Simulation summary

isolated Rh adatom at the B-type step (triangular microfacet) on Al(111) / transition-state theory on r²SCAN+rVV10 (remark: this method missed its lab check on barriers; the adatom is metastable, as it's lower once it enters or rearranges the surface) / jump rate per path over the step edge to the lower terrace at 25 °C: 170 s⁻¹ / jump rate per path over the step edge to the lower terrace at 100 °C: 19000 s⁻¹ / jump rate per path over the step edge to the lower terrace at 250 °C: 4.3e+06 s⁻¹ / jump rate per path over the step edge to the lower terrace at 400 °C: 8.5e+07 s⁻¹
single Zr adatom at an A step (with a square microfacet) of Rh(111) / transition-state theory on PBEsol (remark: the same calculation in r2SCAN+rVV10 missed its lab check on barriers) / jump rate per path over the step edge to the lower terrace at 25 °C: 0.0046 s⁻¹ / jump rate per path over the step edge to the lower terrace at 100 °C: 4.0 s⁻¹ / jump rate per path over the step edge to the lower terrace at 250 °C: 8900 s⁻¹ / jump rate per path over the step edge to the lower terrace at 400 °C: 640000 s⁻¹